First-principles data

Crystal & Space group & Case & Method & Remark & Result \\
\hline
anhydrite (anhydrous calcium sulfate) & Cmcm, no. 63 & (001) face, t_film = 10.5 Å & DFT-r2SCAN & - & surface energy 0.43 J/m2 \\
LiCl (lithium chloride) & Immm, no. 71 & neutral chlorine vacancy, +1.5% biaxial strain in the (110) plane, 54-atom supercell & DFT-PBEsol & - & net spin moment of the cell 1 μB; largest spin moment on one atom 0.023 μB \\
cubic strontium difluoride & Fm-3m, no. 225 & neutral fluorine vacancy, 24-atom simulation cell & DFT-PBEsol & - & net spin moment of the cell 1 μB; largest spin moment on one atom 0.029 μB \\
GaAl2PAs2 & P3m1 & (11-20) surface, 5.9 Å film & DFT-PBE & - & ionization energy 5.29 eV \\
Mg3Zn5O8 & Cm, no. 8 & substitutional gallium impurity at the zinc site (site 2 of 4), 1 out of 10 & DFT-r2SCAN & - & substitution energy 0.32 eV \\
Sb2Te3 & - & Bi substituting for Te (6-fold site) in a sheet, under -0.5% of biaxial strain in its plane, 16.7% Bi & DFT (LDA) & - & work function 5.05 eV \\
AuAlC2N4 & C2/m, no. 12 & - & PET-OMat-S (machine-learned potential) & - & formation energy -0.17 eV/atom \\
NbW2MoSi8 & Cmmm, no. 65 & substitutional gallium impurity at the silicon site (next to 3 Nb, 5 Si and 2 W), 12.5% Ga doping & DFT-PBE & - & density of states within about 0.4 eV of the Fermi level 0.307 states/eV per atom \\
GeSiN2O & P21, no. 4 & - & mBJ & - & computed band gap 5.36 eV \\
Tl3AsSeS2 & Cm, no. 8 & - & PET-OMat-S (machine-learned potential) & - & formation energy -0.32 eV/atom \\
HfP (hafnium monophosphide) & Fm-3m, no. 225 & (001) face, t_film = 15.7 Å & DFT-r2SCAN & - & density of states within about 0.2 eV of the Fermi level 0.390 states/eV per atom \\
GeSi5C6 & P3m1, no. 156 & neutral copper in an interstitial position, 48-atom simulation cell & PBEsol+D3(BJ) & - & computed widest gap near the Fermi level 1.787 eV; computed gap between filled and empty levels 0.000 eV \\
HfTi2N3 & I4/mmm & (110) surface, 4.3 Å film & DFT-PBE & - & work function 2.38 eV \\
Na3Li3Bi2(11-20) & P-6m2, no. 187 & t_film = 7.8 Å & DFT-PBE & - & electron affinity 3.61 eV \\
Mo3SeS2Te3 & - & two-dimensional structure & rSCAN & - & mean electron effective mass 0.60 m_e \\
NbW2CN2(100) & C2, no. 5 & t_film = 6.1 Å & DFT-PBEsol & - & work function 3.56 eV \\
TiMo(010) & Cmmm, no. 65 & t_film = 9.3 Å & DFT-PBE & - & work function 4.60 eV \\
LiBiSeTe(100) & Pmn21, no. 31 & t_film = 6.7 Å & SCAN & - & electron affinity 4.37 eV \\
CdZnNBr & R3m, no. 160 & - & DFT-PBE & - & volume 17.7 Å³/atom \\
Ga2TeSe & R3m, no. 160 & - & DFT-PBE & doubtful: the gap is so narrow that the bands may be inverted & hole mass (harmonic mean over directions) 0.131 m_e \\
NiZnAl4 & I422 & (100) surface, 6.0 Å film & DFT (LDA) & - & work function 4.39 eV \\
ScZnInO4(11-20) & R3m, no. 160 & t_film = 8.6 Å & DFT-PBE & - & computed smallest direct gap 1.786 eV \\
Mg2Br3I & P3m1, no. 156 & substitutional gold impurity at the magnesium site (next to 6 Br), 1 out of 8 & PBE+D3(BJ) & doubtful & lattice constant c 12.79 Å \\
TiSiO4 (titanium orthosilicate) & C2, no. 5 & substitutional nitrogen impurity at the oxygen site (site 5 of 5), 12.5% N doping & DFT-PBEsol & - & lattice constant a 5.637 Å; lattice constant b 9.693 Å; lattice constant c 9.173 Å; mean distance from the doped site to its 2 nearest neighbours 1.774 Å; change in volume per atom 1.873 % \\